Computed values

When ScTiP [P4/nmm] is calculated with r2SCAN, the mean interband ε2 from 800 to 2500 nm is 26.